Computed values

At the B2GP-PLYP-D3(BJ)//ωB97X-D3(BJ) level, the gas-phase dissociative ionization e⁻ + BMeBr → BMe + Br⁺ + 2 e⁻ (remark: not checked against measurements) shows a thermochemical threshold energy at 0 K of 15.02 eV. At the PBE0-D3(BJ)//ωB97X-D3(BJ) level, the gas-phase dissociative ionization e⁻ + AuMe(PF3) → AuMe + PF3⁺ + 2 e⁻ (remark: not checked against measurements) shows a thermochemical threshold energy at 0 K of 12.70 eV. According to ωB97M-V//ωB97X-D3(BJ), H⁻ formation from gaseous CH<sub>2</sub>(SiH<sub>3</sub>)<sub>2</sub> by electron-induced ion-pair dissociation, leaving a rearranged SiH<sub>3</sub>CH<sub>2</sub>SiH<sub>2</sub>⁺ fragment (parent molecule: 1,3-disilapropane) (remark: not checked against measurements) has a thermochemical threshold energy at 0 K of 9.68 eV. According to CCSD(T)//ωB97X-D3(BJ), the gas-phase dissociative electron attachment e⁻ + SiEtCl3 → SiEtCl2 + Cl⁻ (remark: not checked against measurements) has a thermochemical threshold energy at 0 K of 1.28 eV. According to CCSD(T)//ωB97X-D3(BJ), the gas-phase dissociative ionization e⁻ + GeMe → Ge + CH3⁺ + 2 e⁻ (remark: not checked against measurements; an atom's spin-orbit lowering may be too small) has a thermochemical threshold energy at 0 K of 12.37 eV. According to PBE0-D3(BJ)//ωB97X-D3(BJ), the gas-phase dissociative electron attachment e⁻ + PhPO3H2 → Ph⁻ + PO(OH)2 (parent molecule: phenylphosphonic acid) (remark: not checked against measurements) has a thermochemical threshold energy at 0 K of 3.30 eV. According to r2SCAN-D4//ωB97X-D3(BJ), the electron-induced dipolar dissociation of gaseous GeFBr into F⁻ and GeBr⁺ (remark: not checked against measurements) has a thermochemical threshold energy at 0 K of 9.49 eV. According to r2SCAN-D4//ωB97X-D3(BJ), the gas-phase dissociative electron attachment e⁻ + ZnMe(NSi2H6) → Zn(NSi2H6) + CH3⁻ (remark: not checked against measurements) has a thermochemical threshold energy at 0 K of 3.18 eV. At the ωB97M-V//ωB97X-D3(BJ) level, the electron-induced dipolar dissociation of gaseous TaOI<sub>2</sub> into O⁻ and TaI<sub>2</sub>⁺ (remark: not checked against measurements) shows a thermochemical threshold energy at 0 K of 14.02 eV. According to PBE0-D3(BJ)//ωB97X-D3(BJ), the gas-phase dissociative electron attachment e⁻ + AlMe2(NiPr2) → AlMe(NiPr2)⁻ + CH3 (remark: not checked against measurements) has a thermochemical threshold energy at 0 K of 2.53 eV. At the PBE0-D3(BJ)//ωB97X-D3(BJ) level, the gas-phase dissociative ionization e⁻ + SnH3(SMe) → SnH2(SMe)⁺ + H + 2 e⁻ (remark: not checked against measurements) shows a thermochemical threshold energy at 0 K of 9.97 eV. According to B2GP-PLYP-D3(BJ)//ωB97X-D3(BJ), the gas-phase electron-impact dissociative ionization LuCl + e⁻ → Cl⁺ + Lu + 2e⁻ (remark: not checked against measurements; includes a large, rough spin-orbit shift; an atom's spin-orbit lowering may be too small) has a thermochemical threshold energy at 0 K of 18.61 eV. At the CCSD(T)//ωB97X-D3(BJ) level, the SiCl<sub>3</sub>⁻ + O<sub>2</sub>CH channel of dissociative attachment to SiCl<sub>3</sub>(O<sub>2</sub>CH) in the gas phase (remark: not checked against measurements) shows a thermochemical threshold energy at 0 K of 2.29 eV. At the B2GP-PLYP-D3(BJ)//ωB97X-D3(BJ) level, the gas-phase dissociative electron attachment e⁻ + SiEtF3 → SiEtF2 + F⁻ (remark: not checked against measurements) shows a thermochemical threshold energy at 0 K of 3.62 eV. At the PBE0-D3(BJ)//ωB97X-D3(BJ) level, the gas-phase dissociative electron attachment e⁻ + CrO2Cl(NH2) → CrO2Cl⁻ + NH2 (remark: not checked against measurements; the double hybrid and the other functionals disagree) shows a thermochemical threshold energy at 0 K of -0.72 eV. According to r2SCAN-D4//ωB97X-D3(BJ), the gas-phase reaction e + SbI<sub>2</sub> → SbI + I⁺ + 2e (remark: not checked against measurements) has a thermochemical threshold energy at 0 K of 12.46 eV.